Simulation summary

orthorhombic AgHgSBr (Pmma) | r²SCAN+rVV10 | electrons per atom (filled shells, Ag 4d): 9.9 | band centre from the valence band top (filled shells, Ag 4d): -2.62 eV | electrons per atom (filled shells, Hg 5d): 9.9 | band centre from the valence band top (filled shells, Hg 5d): -6.40 eV | electrons per atom (filled shells, S 3p): 4.8 | band centre from the valence band top (filled shells, S 3p): -3.02 eV
triclinic C18H12AuS12 (P-1) | r²SCAN+rVV10 | site moments (Au): 0.10 μB
tetragonal AuZn2 (I4/mmm) | r2SCAN | width of hyperbolic range: 0.00 eV | mean interband ε2 from 800 to 2500 nm: 36
Pd12InSn3 (P4/mmm) | r2SCAN | colour CIELAB (L*): 85 | colour CIELAB (a*): 0.00 | colour CIELAB (b*): 3 | colour CIELAB (C*): 3
C10H17NO3S (P-1) | r²SCAN+rVV10 shifted to the HSE06 gap | onset of direct absorption at 1 per μm: 5.16 eV | computed onset above band gap: 0.00 eV | onset of direct absorption at 10 per μm: 5.19 eV | direct absorption at 589 nm: 0.00 per μm | efficiency of an ideal solar cell 0.5 μm thick by direct absorption: 0.0 %
tetragonal Sr2Zn4SnGe3 (P-4m2) | r2SCAN | unscreened plasma energy of free electrons: 4.76 eV | least unscreened plasma energy over polarisations: 1.25 eV | lowest plasmon: 13.27 eV | sunlight absorbed by an opaque piece: 43 % | daylight through a 10 nm film: 20 % | width of hyperbolic range: 1.03 eV
NiPd8Ga2 (C2/m) | r2SCAN | site moments (Ni): 1.12 μB
tetragonal LaYIn (I4mm) | r2SCAN | width of hyperbolic range: 0.00 eV | mean interband ε2 from 800 to 2500 nm: 34
SrIn2Se4 (I422) | r²SCAN+rVV10 | quadrupole coupling size (In): 56.2 MHz | highest NQR line (In): 9.12 MHz | field gradient Vzz (Se): -22.8 ×10²¹ V/m² | field gradient's asymmetry (Se): 0.17
trigonal NaScPuCl6 (P-31c) | r²SCAN+rVV10 | nearest neighbours (Sc–Cl): 2.53 Å | nearest neighbours (Na–Cl): 2.79 Å | nearest neighbours (Pu–Cl): 2.79 Å
triclinic La10Os2Br15 (P-1) | r²SCAN+rVV10 | mean Bader charge (La): 1.60 e | mean Bader charge (Os): -2.43 e | mean Bader charge (Br): -0.74 e
orthorhombic TiTa4B6 (Cmmm) | r2SCAN | unscreened plasma energy of free electrons: 4.33 eV | least unscreened plasma energy over polarisations: 4.12 eV | lowest plasmon: 23.52 eV | plasmonic quality −ε1/ε2 at 633 nm: 0.04 | sunlight absorbed by an opaque piece: 43 % | daylight through a 10 nm film: 26 %